Calculated properties

HfO2 (Pmn21), (100) surface, 8.5 Å film
functional: MACE-MPA-0 (machine-learned potential)
surface energy: 1.71 J/m2

Co1 Ni4 Pt5 (P4/mmm, tetragonal), (110) face, 5.7 Å film
functional: hybrid DFT (HSE06)
theoretical band gap: 0.00 eV

Al1 Br1 Cl5 Ti1 (P1, triclinic)
functional: DFT (r2SCAN)
remark: doubtful: the cells may differ in a second way, such as a distortion that only some of them made, so their differences needn't come from the stated change
energy of mixing from TiAlBr6 and TiAlCl6 in the R-3 structure: -11.09 meV/atom

Hf1 Ni3 Zr1 (Cmc21, orthorhombic)
functional: r2SCAN+rVV10
density of states within about 0.4 eV of the Fermi level: 0.902 states/eV per atom
energy of mixing from Zr2Ni3 and Hf2Ni3 in the Cmce structure: 1.318 meV/atom

Ge2 La3 Ni2 (Immm, orthorhombic)
functional: DFT (PBEsol)
density of states within about 0.2 eV of the Fermi level: 0.918 states/eV per atom

As1 P6 Sb1 (R3, rhombohedral)
functional: PET-OMat-S (machine-learned potential)
elastic constant C44: 32.82 GPa
highest zone-centre vibration of the computed cell: 384.6 cm⁻¹
energy of mixing from AsP3 and SbP3 in the R3 structure: 6.433 meV/atom
Poisson's ratio (Hill average): 0.231
longitudinal speed of sound in a polycrystal: 4.025 km/s
transverse speed of sound in a polycrystal: 2.380 km/s

Sn2GeSi (P-3m1), (10-10) surface, 11.0 Å film, hydrogen-capped
functional: MACE-MPA-0 (machine-learned potential)
surface energy relative to the bulk and H2 molecules: 0.088 J/m²

Mg4RhPd2Ag (R-3m), neutral Rh vacancy, 32-atom cell
functional: hybrid DFT (HSE06)
density of states within about 0.4 eV of the Fermi level: 0.317 states/eV per atom

Si1 W2 (I4/mcm, tetragonal), C_i^{0}, 24-atom cell, Si-rich
functional: MS-PBEl
remark: doubtful: it includes the strain energy of another functional's geometry
defect formation energy: 2.95 eV

Ti5Mo (P-1), (110) surface, 10.5 Å film
functional: hybrid DFT (HSE06)
remark: doubtful: it includes the strain energy of another functional's geometry
surface energy: 2.51 J/m2

Ca2 Pb4 S1 Se3 Te2 (Pmmm, orthorhombic)
functional: DFT (LDA)
remark: doubtful: it includes the strain energy of another functional's geometry
energy of mixing from Ca2Pb4Te3Se3 and Ca2Pb4Se3S3 in the Pmmm structure: 3.595 meV/atom

Ge2 Ir1 Mg1 Sr1 (I-4m2, tetragonal), Pb_Ge, 1 in 10
functional: vdW-DF2
remark: doubtful: it includes the strain energy of another functional's geometry
substitution energy: 0.96 eV

Ir1 Sn2 (Fm-3m, cubic), Sc_Ir, 1 in 8
functional: DFT (LDA)
density of states within about 0.4 eV of the Fermi level: 0.492 states/eV per atom

As2 Cd1 Na4 (R-3m, rhombohedral), (11-20) face, 5.1 Å film
functional: DFT (PBEsol)
surface energy: 0.33 J/m2

S6 Ta1 W2 (Cm, monoclinic), V_S^{0} (site 2 of 6), 27-atom cell
functional: r2SCAN+D3(BJ)
density of states within about 0.4 eV of the Fermi level: 0.301 states/eV per atom

Si2GeSn (Ama2), (100) surface, 6.0 Å film, hydrogen-capped
functional: DFT (LDA)
theoretical smallest direct gap: 1.351 eV

Hf3 Te1 (I-4, tetragonal)
functional: SevenNet-l3i5 (machine-learned potential)
energy of formation: -0.40 eV/atom

scheelite-type USiO4
functional: hybrid DFT (HSE06)
net moment: 0.33 μB/atom

Ag1 Hf1 Zr2, thin film exposing the (110) face, about 9 Å thick, with Ti for the outermost Zr
functional: HISS
density of states within about 0.2 eV of the Fermi level: 0.502 states/eV per atom
spin polarisation near the Fermi level: 26.71 %
largest spin moment on one atom: 1.617 μB

Ir1 Ni3 Sc2 (R-3m, rhombohedral), La_Sc, 1 in 8
functional: hybrid DFT (HSE06)
substitution energy: 0.79 eV

purple plague (AuAl2) (Fm-3m, cubic)
functional: HSEsol+SOC
density of states within about 0.4 eV of the Fermi level: 0.253 states/eV per atom

In6AlPSb6 (P1)
functional: DFT (PBEsol)
theoretical gap between filled and empty levels: 0.000 eV

Ir1 Sb2 (P21/c, monoclinic), (001) face, 9.1 Å film
functional: N12-SX
remark: doubtful
work function: 4.45 eV

Y3PtAl3Ge2 (P-62m)
functional: DFT (r2SCAN)
volume: 19.8 Å³/atom